According to DFT-r2SCAN, the N_O defect in amorphous InGaZnO4 with a low mass density of 5.53 g cm⁻³ (O site with Ga–O = 1.90 Å and In–O = 2.25, 2.25, 2.32 Å before defect formation, EF = E_CBM, chemical potentials from ½N2 and ½O2) (remark: a learned potential made the glass; not checked against measurements, and a related check on crystals missed; a single hole may be bound too weakly; one site in one model) has a ΔEf (charge 0) of 4.77 eV.

At the RPBE//rev-vdW-DF2 level, RhCl(PF3) on Cl-precovered Rh(111) (6.0 Cl/nm²) (slab area 1.01 × 10⁻¹⁴ cm² per cell) (remark: the same calculation in rev-vdW-DF2 missed its lab check on clean surfaces; the layer rearranges into a higher form than its reference, and a lower one may exist; an adsorbed state may be short-lived) shows a reaction energy of formation from solid rhodium and the gases HCl, HF, PH3 and H2 of 0.05 eV and a weakening of adsorption relative to the clean surface (positive if weaker) of 1.89 eV.

At the RPBE//rev-vdW-DF2 level, Ru(tmm)(CO)2 adsorbed on Ru(10-15) (tmm: trimethylenemethane) (remark: the same calculation in rev-vdW-DF2 missed its lab check) shows a formation energy relative to Ru(s), CH4(g), H2O(g) and H2(g) of 6.54 eV.

According to r²SCAN+rVV10//rev-vdW-DF2, Mo(110) with adsorbed MoH2 (remark: the same calculation in rev-vdW-DF2 missed its lab check) has a formation energy referenced to solid molybdenum and H2 gas of -0.21 eV.